* MgO in Fm-3m, Ti on Mg's site next to interstitial H, charge 0, C3v symmetry, local vibrational mode: the highest of 2, mainly a stretch of Ti-H: r²SCAN ω_harm 2055 1/cm, harmonic vibrational frequency of the deuterated defect (H → D) 1469 1/cm